Computed values

According to PET-OMat-S (machine-learned potential), ordered InAl0.5Ga0.5NSb (Pm) has a formation energy of -0.05 eV/atom.